Computed values

[r2SCAN meta-GGA] Al2Ga4BP7 [R3m], point defect Ge_Al (site 2 of 2), 1 in every 6 substituted (remark: doubtful: the moment doesn't fit the electron count, so bands are partly filled on this k-mesh): total spin magnetic moment of the cell = 0.500 μ_B, largest single-site spin moment (m_max) = 0.073 μ_B
[PBEsol+DMFT] ordered Hf0.5Ti0.5MoN2 [C2/m], neutral point defect Hf_Ti, 32-atom supercell: max. long-lived d moment (PM state) = 0.144 μ_B, largest instantaneous d-shell magnetic moment = 1.664 μ_B
[r2SCAN meta-GGA] La4Pd2Ag5 intermetallic [P2/m], (001) surface plane, 8.9 Å slab: surface formation energy = 1.05 J/m2
[AM05] Pd2Au6Al, (100) film, about 14 Å thick (on the ordered crystal's own axes): work function = 4.94 eV
[r2SCAN meta-GGA] V4AuAlC2 (vanadium gold aluminum carbide) [P-6m2], (11-20) surface plane, 5.8 Å slab: surface formation energy = 2.78 J/m2
[DFT (PBEsol)] Ta2NbMoCo8 intermetallic [P3m1], neutral point defect B_i, 36-atom supercell (remark: doubtful: two programs disagree under PBEsol): total spin magnetic moment of the cell = 0.000 μ_B
[DFT (PBEsol)] TaVO5 (tantalum vanadium oxide) [Pnma], point defect Zn_V, 1 in every 4 substituted: substitutional energy = 9.87 eV
[LDA+U] ordered Mg0.4Zn0.6S0.6Te0.4(11-20) [R3m], 8.2 Å slab (remark: doubtful: it includes the strain energy of another functional's geometry): surface formation energy = 0.45 J/m2
[DFT (PBEsol)] ordered Ga0.2Al0.8P0.2Sb0.8(100) [Imm2], 6.4 Å slab: ionization energy = 5.05 eV
[PET-OMat-S (machine-learned potential)] Rh2NiAl3 intermetallic [P2/m]: volume per atom = 13.1 Å3/atom
[mBEEF] K2NaInBr4 (potassium sodium indium bromide) [P2/m], point defect Pb_In, 1 in every 4 substituted: total spin magnetic moment of the cell = 0.998 μ_B, largest single-site spin moment (m_max) = 0.320 μ_B
[r2SCAN+D4] GaBNP [P3m1], (11-20) surface, 4.8 Å film: theoretical Eg (direct) = 1.706 eV
[HSE06 hybrid DFT] HfWTi2O8 [Cmmm], (010) surface, 10.0 Å film: N(E) within ~0.2 eV of EF = 0.320 states/eV per atom
[r2SCAN+D3(BJ)] Ca2PtO4 (calcium platinum oxide) [Pbam], neutral point defect v_O (next to 4 Ca and 1 Pt), 28-atom supercell: theoretical maximum gap around the Fermi energy = 1.246 eV, theoretical energy gap between occupied and unoccupied states = 1.246 eV
[DFT (PBEsol)] TiCoAl2 intermetallic [R3m]: N(E) within ~0.2 eV of EF = 0.962 states/eV per atom, mean carrier speed at the Fermi energy = 2.260 10⁵ m/s
[DFT (PBEsol)] Ti2In intermetallic [I4/mmm], point defect Zn_In, 1 in every 9 substituted: substitutional energy = 0.26 eV
[HSE06 hybrid DFT] Sn2HfGeO8 [P-4m2]: theoretical maximum gap around the Fermi energy = 3.456 eV, theoretical energy gap between occupied and unoccupied states = 3.456 eV
[DFT (PBEsol)] ScHfIrCo [F-43m], neutral He interstitial, 32-atom cell, from the pure elements: energy of formation = 3.62 eV
[HISS] Y5NiAu4 intermetallic [P4/mmm], (101) surface plane, 13.8 Å slab: theoretical band gap = 0.00 eV
[HSE06 hybrid DFT] CaTiGeO5 [C2/c], P substituting for O (next to 1 Ge), 1 in 20: theoretical maximum gap around the Fermi energy = 1.958 eV, theoretical energy gap between occupied and unoccupied states = 1.958 eV, total spin magnetic moment of the cell = 1 μ_B, largest single-site spin moment (m_max) = 0.389 μ_B
[DFT (PBEsol)] ordered Ag2HgSnSe1.5S0.5Te2 [Cm]: average distance d_avg from Se to the 4 nearest atoms = 2.636 Å, average distance d_avg from S to the 4 nearest atoms = 2.527 Å
[HSE06 hybrid DFT] ThAsS [P4/nmm], neutral C interstitial, 24-atom cell, from the pure elements (remark: doubtful: it includes the strain energy of another functional's geometry): energy of formation = 2.85 eV
[HSE06+D3(BJ)] 1T-NbTe2 [P-3m1], Bi substituting for Te, 5.56% Bi (remark: doubtful: the cells may differ in a second way, such as a distortion that only some of them made, so their differences needn't come from the stated change): N(E) within ~0.4 eV of EF = 0.329 states/eV per atom
[vdW-DF3-opt2] Ti2CrRh intermetallic [P4/mmm]: volume per atom = 14.0 Å3/atom
[HSE06 hybrid DFT] MgCd3Te4 [Pm], V substituting for Cd (site 3 of 3), 1 in 12: theoretical maximum gap around the Fermi energy = 1.548 eV, theoretical energy gap between occupied and unoccupied states = 1.548 eV, total spin magnetic moment of the cell = 3 μ_B, largest single-site spin moment (m_max) = 2.633 μ_B
[r2SCAN meta-GGA] NbAg3Se2Te2 [Cmm2], point defect Pb_Ag (site 2 of 2), 1 in every 12 substituted: substitutional energy = 0.93 eV
[DFT (PBEsol)] MnFeCoPd intermetallic [P4mm], neutral point defect Fe_Mn, 32-atom supercell: average outward displacement of the defect's nearest neighbors = 0.000 Å, maximum host-atom displacement = 0.012 Å
[HSE06 hybrid DFT] Zr2Ga intermetallic [P63/mmc], neutral point defect v_Ga, 36-atom supercell: N(E) within ~0.4 eV of EF = 0.761 states/eV per atom
[optB88-vdW] Ta2NbWS8 [Pmm2], As substituting for S (site 4 of 4), 1 in 32 (remark: doubtful: it includes the strain energy of another functional's geometry): substitutional energy = 2.50 eV
[OFR2] YPdZn4 intermetallic [F-43m], point defect Zr_Y, 1 in every 4 substituted: N(E) within ~0.4 eV of EF = 0.526 states/eV per atom
[DFT (PBEsol)] Ca2Pt3CuAl4 intermetallic [C222], point defect Cd_Al (site 1 of 3), 1 in every 12 substituted: substitutional energy = 1.20 eV
[GW (G₀W₀@r2SCAN)] wolframite-type VInO4 [P2/c], point defect P_In, 1 in every 4 substituted: theoretical maximum gap around the Fermi energy = 2.340 eV, theoretical energy gap between occupied and unoccupied states = 1.332 eV